DFT results

PNbSb2O10 in #6 was studied in GGA-PBEsol, where its mean distance from the P site to its 6 nearest neighbours equals 1.920 Å.